{"compound": "hexagonal La2O3", "space_group": "P-3m1, no. 164", "system": "Y substitutional on La (Y_La), charge -1, spin 1/2, about Cs symmetry, nucleus: Y with 7 O at 2.22 to 2.95 Å, part of the defect, 5.22 Å from the atom with the most spin", "method": "hybrid DFT (HSE06)", "remark": "hardly checked against measurements for such a metal; the defect's images may have set the spin's place; the isotropic part lacks core polarization", "⁸⁹Y HFC principal value (smallest in magnitude) [MHz]": -0.36, "yttrium-89 principal hyperfine coupling of intermediate magnitude [MHz]": 2.05, "yttrium-89 principal hyperfine coupling of greatest magnitude [MHz]": 2.36}